Computed values

crystal & system & method & Bader charge of reacting Ga (TS) [e] & Bader charge of reacting H (TS) [e] & Bader charge of reacting B (TS) [e] & Bader charge of reacting C (TS) [e] \\
\hline
H-covered GaN(0001) & reaction B(C2H5)3(g) + H* → B(C2H5)2* + C2H6(g) (exchange with a surface group; the molecule's C atom bonds to the surface group's H atom, and the rest of the molecule stays on the surface) at a surface Ga atom, H on three top atoms in four, 1.05 nm² cell & r2SCAN+rVV10 & 1.29 & -0.42 & 1.72 & -0.19 \\